Calculated properties

r2SCAN on HSE06 geometries predicts that Se on O's site in monoclinic ZrO2 [P21/c] (charge +1, spin 1/2, on the O site with 3 Zr at a mean 2.09 Å, about C1 symmetry, nucleus: Se with 2 O at 2.42 to 2.58 Å and 4 Zr at 2.52 to 2.95 Å, part of the defect and with the most spin) (remark: this charge is never the stable one; the isotropic part lacks core polarization; in a test radical the isotropic part was over 25% off the all-electron value) has a ⁷⁷Se isotropic hyperfine constant a_iso of 55.4 MHz and an axial part b of the ⁷⁷Se hyperfine interaction (A∥ = a_iso + 2b) of 307 MHz.